Calculated properties

When SrPdP (P63/mmc) is calculated with r2SCAN, the elastic constant C33 is 111.1 GPa, the elastic constant C44 is 33.39 GPa, the Poisson's ratio (Hill) is 0.303, the longitudinal acoustic velocity (polycrystalline average) is 4.800 km/s, the transverse elastic wave velocity in the polycrystal is 2.550 km/s and the θD from the mean sound velocity is 302.3 K. When Cd2PbSTe2 (Imm2) is calculated with HSE06, the calculated band gap is 1.7 eV. We ran LDA on Pt5ScSb (P4/mmm) (at 4.5 GPa) and found that its D(E) averaged from about 0.2 eV below to about 0.2 eV above EF is 0.160 states/eV per atom. We ran r2SCAN on GaAl7P2As6 (Pm) (+2% biaxial strain in the (100) plane) and found that its harmonic average of the effective mass of holes over crystal directions is 0.279 m_e, its strain energy per atom is 7.871 meV atom⁻¹ and its mean in-plane stress (negative in compression) is 2.798 GPa. We ran PBEsol on MoPt3 (Pm-3m) (-1.5% biaxial strain in the (001) plane) (remark: doubtful) and found that its avg. Fermi velocity vF is 3.015 10⁵ m/s. When Hg3GeS2Se2 (Cmmm) is calculated with r2SCAN (remark: doubtful: two programs disagree under PBEsol), the optical extinction coefficient at a wavelength of 589 nm is 1.885. We ran r2SCAN on Cd3ZnS2Se2 (R-3m) (remark: doubtful: it includes the strain energy of another functional's geometry) and found that its formation energy per atom is -0.6 eV/atom. We ran PBEsol on Ca5Au4Cd (P4/mmm) and found that its formation energy per atom is -0.7 eV/atom.